## Cu2CaF9 [#150], (01-11) facet, top layer F, then 3 F, from the bulk band edges
DFT (r2SCAN) results
remark: The work function lies outside the usual range, so it may be wrong; The electron affinity lies outside the usual range, so it may be wrong
electron affinity χ: 9.2 eV

## CaSiB2O6 [#148], V_B
r²SCAN with HSE06 band edges results
ZPL energy for electron capture by the -1 charge state: 4.11 eV
relaxation energy E_rel (electron capture, initial charge -1): 1.05 eV
average phonon energy ⟨ħω⟩ for electron trapping at a defect of charge -1: 76 meV
S (Huang–Rhys, lower bound) for e⁻ capture at q = -1: 13.9
classical energy barrier to non-radiative electron capture by the defect in charge state -1: 2.22 eV
luminescence peak if a centre of charge -1 captures an electron radiatively: 3.06 eV